First-principles data

Sr4In5La (P4/mmm)
functional: DFT (r2SCAN)
cell volume per atom: 32.9 Å3/atom

C16H10ZnN4O2 (P-1), +2.4% uniaxial strain along [100]
functional: HSE06+D3
cell volume per atom: 10.0 Å3/atom

Sr3Zn4Si2 (C2/m)
functional: DFT (r2SCAN)
cell volume per atom: 24.2 Å3/atom

Mn2Fe3Al (P4/mmm)
functional: PET-OMat-S (machine-learned potential)
cell volume per atom: 11.3 Å3/atom